Calculated properties

## half-Heusler MgNiSb
r2SCAN with spin–orbit coupling + Boltzmann transport results
remark: the same calculation in r2SCAN missed its lab check
electron mean free path at 295 K, as ρλ over the phonon-limited resistivity: 12.0 nm
current-weighted electron mean free path at 295 K: 13.1 nm